V10Ge7 (P-31m)
functional: DFT-r2SCAN
log moment slope with log volume: 8.53
hydrostatic bulk modulus: 123 GPa

RuAsSe (P21/c)
functional: DFT-HSE06
calculated band gap: 1.23 eV

magnesium iridium phosphide Mg2Ir3P (R-3m)
functional: DFT-r2SCAN
reflectance (450 nm): 59 %
reflectance (550 nm): 56 %
reflectance (633 nm): 60 %
reflectance (650 nm): 60 %

Rb2NaNbTe4 (I-42m)
functional: r2SCAN+rVV10
hole mass (in the ab plane): 0.59 m_e
hole mass (along c): 1.8 m_e

barium vanadium oxide BaV10O17 (C2/c)
functional: r2SCAN+U
energy of formation: -2.61 eV per atom

ferrous molybdate (P2/c)
functional: r2SCAN+U
density: 5.36 g/cm³
observed: FeMoO4 (β (MnMoO4 type, monoclinic), C2/m): density 4.368 g/cm³ (X-ray density)

sodium cobalt gallium fluoride NaCoGaF6 (P-31c)
functional: r2SCAN+U
electrons per atom (filled shells, Co 3d): 7.1
band centre from the valence band top (filled shells, Co 3d): -2.01 eV
electrons per atom (filled shells, Ga 4s): 0.4
band centre from the valence band top (filled shells, Ga 4s): -6.87 eV
electrons per atom (filled shells, Ga 4p): 0.5
band centre from the valence band top (filled shells, Ga 4p): -5.09 eV

Co14NiPd (Amm2)
functional: DFT-r2SCAN
site moments (Ni): 0.80 μB
site moments (Pd): 0.35 μB